Computed values

Bi3Te2Se2 in #12; r2SCAN, with independent particles; extinction coefficient κ of the film at a wavelength of 193 nm: 1.03; film RI at 193 nm: 1.00
WThB4 in #65, (131) facet; DFT (r2SCAN); surface energy γ: 2.3 J m-2
SnBaS2 in #14; r2SCAN+rVV10; ΔEf: -1.5 eV per atom
CdMg3Te4 in #215; r2SCAN+rVV10; hydrostatic piezoelectric strain constant: 0.0 pC/N; maximum shear-mode piezoelectric charge coefficient: 7.22 pC/N; k²_max (thickness-shear mode): 1.4 %
Hg2CuBS4 in #121; r2SCAN+D4; average volume per atom: 19 Å^3/atom
TiSi2O6 in #5, (001) facet; DFT (r2SCAN); surface energy γ: 0.6 J m-2
Y4ZrN5 in C2/m; DFT (r2SCAN); K0: 186 GPa
MgVO3 in Cmcm; r2SCAN+U; volumetric mass density: 2.95 g/cm3; energy relative to competing phases: -1 meV/atom
OsSn in P213; DFT (r2SCAN); ΔEf: 0.5 eV per atom
Sn2HfO4 in #135; hybrid DFT (HSE06); calculated E_gap: 2.6 eV
RbCO2N4 in C2/c; a calculation of effective masses (r2SCAN on HSE06's structure, without spin-orbit coupling); DOS effective mass of electrons mde: 11.20 m₀; hole DOS mass: 19.22 m₀; average effective mass of holes: 28.67 m₀; minimum energy separation to the next conduction band for states near the CBM: 0.07 eV; effective electron mass mn* in the direction of lowest mass: 2.35 m₀; energy separation between the CBM and the opposite-spin conduction band edge: 0.00 eV
Al17La2 in #166; phonons alone in r2SCAN, at 300 K; electron λ_mfp (300 K, r2SCAN, any SOC correction applied): 5.4 nm; ρph(300 K) from r2SCAN with any SOC correction: 25.68 uOhm cm
SnCrRbS4 in #6; r2SCAN+rVV10; highest magnetic moment on any atom: 2.76 μ_B; spontaneous magnetization: 0.00 T; min(E_non-FM) − EFM: -21 meV per magnetic atom
CuHo5S4 in #12, temperature: 300, mass of: S, mass: 126.0; Boltzmann equation in the hybrid HSE06, with S's mass set to 126 (remark: without scattering by electrons; metallic, and in good metals electrons carry most of the heat; the lattice part leaves out scattering by electrons, so may be too high); average κL at 300 K (HSE06 BTE, one element's mass modified): 7.73 W m⁻¹ K⁻¹; lattice thermal conductivity along the most conductive direction at 300 K from the Boltzmann transport equation (HSE06, atomic mass of one element changed): 8.66 W m⁻¹ K⁻¹; HSE06 Boltzmann-transport lattice thermal conductivity κl along the poorest-conducting direction at 300 K after mass substitution on one element: 6.58 W m⁻¹ K⁻¹; lattice thermal conductivity anisotropy ratio κ_max/κ_min at 300 K (BTE, HSE06, one element's mass changed): 1.32; mean lattice thermal conductivity κl at 300 K from HSE06 Boltzmann transport, with all elements monoisotopic and one assigned a different mass: 7.77 W m⁻¹ K⁻¹; lattice thermal conductivity along the a axis at 300 K from the Boltzmann transport equation using HSE06, with the mass of one element altered: 7.82 W m⁻¹ K⁻¹
Zr2ScN3 in #71; DFT (r2SCAN); K0: 248 GPa
InPd2Te in #187; DFT (r2SCAN); magnetization M: 0.0 μB/atom
MgZr2O5 in Cmcm; DFT (r2SCAN); high-frequency dielectric constant: 3.72; lowest optical phonon frequency: 83 1/cm; ω_max(Γ) with LO–TO splitting: 807 1/cm; maximum principal refractive index n_max: 1.97; max. principal BEC of Zr: 5.48 e
defect chalcopyrite CdGa2Te4 in I-4; DFT (r2SCAN); ε∞ (r2SCAN): 8.52
ZnCa2Se3 in #9; r2SCAN+rVV10; largest principal value of the r2SCAN BTE lattice thermal conductivity tensor at 300 K: 2.13 W m⁻¹ K⁻¹
InLiTeS in #24; Boltzmann equation in r2SCAN+rVV10; wave-like tunneling fraction of the lattice thermal conductivity at 300 K from the Boltzmann transport equation with r2SCAN: 1.45 %; r2SCAN Boltzmann-transport lattice thermal conductivity anisotropy (highest/lowest direction) at 300 K: 1.27; minimum over directions of the lattice thermal conductivity κl at 300 K from r2SCAN Boltzmann transport: 4.08 W m⁻¹ K⁻¹; average frequency-normalised phonon linewidth at 300 K (Boltzmann transport, r2SCAN): 1.45 %; Tr(κL)/3 at 300 K from DFT (r2SCAN) and the Boltzmann transport equation: 4.57 W m⁻¹ K⁻¹
GaZnAgS3 in #8, temperature: 300; Boltzmann equation in PET-MAD, on a structure that the potential relaxed and DFT didn't; coherence fraction κC/κL at 300 K (MLIP, BTE): 4.00 %; 4-phonon scattering normalised by total scattering for heat-transporting modes at 300 K (phonon Boltzmann equation, MLFF): 22.0 %; phonon mean free path at 50% cumulative lattice thermal conductivity at 300 K (BTE, machine-learning potential): 30.9 nm; BTE-calculated a-axis lattice thermal conductivity κL at T = 300 K using a machine learning potential (MLP): 2.17 W m⁻¹ K⁻¹; lattice thermal conductivity κb at 300 K from BTE calculations with an ML potential: 2.63 W m⁻¹ K⁻¹; lattice thermal conductivity along [001] at 300 K obtained by solving the BTE with MLIP force constants: 2.26 W m⁻¹ K⁻¹
LiScGeO4 in Pnma; DFT (r2SCAN); ΔEf: -2.7 eV per atom
InScS3 in #141; r2SCAN, of the electrons alone, at long wavelengths; optical birefringence: 0.016; index of refraction: 2.510
ZrSnO4 in Cmmm; AMSET without the carriers' screening of phonons (r2SCAN's bands fitted to HSE06's, with spin-orbit coupling); relative contribution of polar optical phonons to electron scattering in the pure crystal at 900 K: 99 %; n-type power factor anisotropy at 900 K (AMSET, best-axis peak over worst-axis value at the same doping): 2.2; maximum n-type power factor along the best axis at 900 K (AMSET): 2.9 μW/(cm K²); σ (AMSET, ne = 10¹⁹ cm⁻³, T = 900 K): 16 S/cm; AMSET carrier mobility at an n-type doping level of 10¹⁹ cm⁻³ and T = 900 K: 10 cm2/V·s